According to r2SCAN, As(P) (5-fold site) in tetragonal lanthanum iridium copper phosphide La2Ir4CuP3 (P-4m2) (1 of 9 replaced) has a substitutional energy of 0.57 eV.
At the HSE06 level, a neutral Mn vacancy in Mn2ZnO6 (P-31m) (27-atom cell) shows a DOS within ~0.4 eV of EF of 0.108 states/eV per atom, a DOS spin polarization near EF of 99.99 %, a net μ_spin per cell of 5 μ_B and a largest single-site spin moment (m_max) of 2.664 μ_B.
At the HSE06 level, orthorhombic Ga5NAs4(100) surface (Imm2) (film thickness 7.7 Å) shows a calculated min. direct gap of 2.047 eV.
At the PBEsol+DMFT level, Ag6NiRh2Au3 (Cmmm) shows a calculated VBM–CBM gap of 0.00 eV.